Simulation summary

At the rev-vdW-DF2 level, the reaction HCOOH* → HCO* + OH* on Pt(111) (remark: this method missed its lab check) shows an intrinsic activation energy of the surface step, from the adsorbed reactant of 0.82 eV and a transition-state energy relative to the gas-phase reactant of 0.21 eV.
At the HSE06 on r2SCAN geometries level, As-doped ZnO (P63mc, 6.25% of Zn sites substituted, 2.6×10²¹ cm⁻³) (periodic charge-neutral dopants, lattice of the undoped crystal from r2SCAN, site point group m, no spin-orbit coupling) (remark: this method missed its lab check) shows a calculated Δ(EC − EV) of the pristine host with the same density n of jellium-compensated electrons of -0.273 eV, an increase in the optical gap ΔEg,opt (undoped host, equal electron density in jellium) of 1.819 eV, a m*_opt (undoped host + jellium, same electron concentration) of 0.531 m₀ and an unscreened plasma frequency of the undoped host with the same number of electrons in a jellium background of 2.62 eV.
At the r2SCAN+rVV10//rev-vdW-DF2 level, the reaction Rh(EtCp)(chd)* → Rh(EtCp)* + chd* on Rh(211) (chd: 1,3-cyclohexadiene) (remark: the same calculation in rev-vdW-DF2 missed its lab check; an adsorbate's ring lies on the surface, and has nearly left its metal; DFT didn't follow the whole path; the slab's lower magnetic state isn't used) shows an intrinsic activation energy of the surface step, from the adsorbed reactant of 0.15 eV.
According to r2SCAN + Landauer transport, the Ta-decorated Σ13 [001](510) symmetrical tilt boundary in fcc copper (substitutional (Cu replaced), solute loading 1.02 atoms per nm²) (remark: this method missed its lab check on pure metals' clean boundaries; may not be converged) has an additional specific resistance due to the solute of 0.175 fΩ m², a Sharvin-corrected specific resistance of 0.287 fΩ m², a mean electron reflection probability of 24.5 % and a Landauer G/A of 0.8527 ×10¹⁵ S/m².